Calculated properties

Calculations on the (001) surface of Y2Sn2O5S2 (I4/mmm) with r2SCAN+rVV10 yield a surface energy γ of 0.61 J/m^2. Calculations on a (001)-oriented monoclinic Cs2TlP7 surface (Cm, #8) with r2SCAN+rVV10 (remark: may be polar) yield a surface energy γ of 0.47 J/m^2. Calculations on a (10-11)-oriented rhombohedral Sc7As4Te3 surface (R-3m, #166) with DFT (PBEsol) yield a surface energy γ of 1.03 J/m^2. Calculations on a (01-12)-oriented rhombohedral Zr2CoNiGeSb surface (R3m, #160) (treated as non-magnetic) with r2SCAN meta-GGA (remark: may be polar) yield a surface energy γ of 1.96 J/m^2. With r2SCAN meta-GGA, we obtain for the (11-20) surface of LaCuZnP2 (P3m1) a surface energy γ of 0.89 J/m^2. Calculations on a (101)-oriented monoclinic Cs3AsTe3 surface (C2/c, #15) with r2SCAN+rVV10 yield a surface energy γ of 0.26 J/m^2. With r2SCAN+rVV10, we obtain for the (211) surface of GeTe4 (I-42d) (remark: perhaps lowered by a distortion) a surface energy γ of 0.36 J/m^2. Calculations on a (0001)-oriented rhombohedral LiYS2 surface (R-3m, #166) with r2SCAN meta-GGA (remark: may be polar) yield a surface energy γ of 1.33 J/m^2. With r2SCAN meta-GGA, we obtain for a (0001)-oriented rhombohedral Co5Pt surface (R-3m, #166) a surface energy γ of 1.85 J/m^2. Calculations on the (110) surface of BaAg4Al4 (I422) with r2SCAN meta-GGA yield a surface energy γ of 0.97 J/m^2. Calculations on a (010)-oriented orthorhombic SrTi2O5 surface (Cmmm, #65) with r2SCAN meta-GGA yield a surface energy γ of 0.90 J/m^2. With r2SCAN+rVV10, we obtain for a (100)-oriented monoclinic ordered Ga0.875Al0.125Sb0.5As0.5 surface (P2, #3) a surface energy γ of 1.00 J/m^2. Calculations on a (010)-oriented orthorhombic CsTaB2O6 surface (Pmn2_1, #31) with r2SCAN meta-GGA yield a surface energy γ of 0.45 J/m^2. With r2SCAN meta-GGA, we obtain for a (213)-oriented tetragonal manganese germanium phosphide surface (I-42d, #122) (remark: may be polar) a surface energy γ of 1.06 J/m^2. With r2SCAN+rVV10, we obtain for the (2-12) surface of (NO)(PF6) (P-1) a surface energy γ of 0.26 J/m^2. Calculations on the (331) surface of Zr4Pt2N (Fd-3m) with r2SCAN meta-GGA yield a surface energy γ of 2.16 J/m^2. Calculations on the (110) surface of PdO2 (Pbcn) with r2SCAN+rVV10 yield a surface energy γ of 1.52 J/m^2. With r2SCAN+rVV10, we obtain for a (110)-oriented tetragonal PbYBiZrO6 surface (P4bm, #100) a surface energy γ of 1.16 J/m^2. With r2SCAN+rVV10, we obtain for the (071) surface of Bi2Sb (Imma) a surface energy γ of 0.41 J/m^2. With r2SCAN meta-GGA, we obtain for a (01-12)-oriented rhombohedral Na4LiAgAl2F12 surface (R3, #146) (remark: perhaps lowered by a distortion) a surface energy γ of 0.54 J/m^2. With DFT (PBEsol), we obtain for a (011)-oriented monoclinic CaMnAlF7 surface (P2/m, #10) a surface energy γ of 0.38 J/m^2. Calculations on a (110)-oriented monoclinic Cs2TlAs3P4 surface (Cc, #9) with r2SCAN+rVV10 (remark: may be polar) yield a surface energy γ of 0.30 J/m^2. Calculations on a (10-12)-oriented hexagonal V4CAs3 surface (P6_3/mmc, #194) with r2SCAN meta-GGA yield a surface energy γ of 1.57 J/m^2. Calculations on a (130)-oriented orthorhombic Cs3GaSb2 surface (Immm, #71) with r2SCAN meta-GGA yield a surface energy γ of 0.14 J/m^2.